Calculated properties

PET-OMAD-S (machine-learned potential) gives triclinic SnPbGe₂Bi₄Te₁₀ (P1, No. 1) a Voigt–Reuss–Hill shear modulus of 16.45 GPa, a modulus of elasticity (Hill average) of 41.83 GPa, a frequency of the highest optical mode at Γ in the computed cell of 150.6 1/cm, a mixing energy relative to SnGeBi₂Te₅ and PbGeBi₂Te₅ in the P1 structure of 0.400 meV atom⁻¹, a Poisson's ratio (Hill) of 0.271 and a longitudinal sound speed in the polycrystalline material of 2.677 km/s.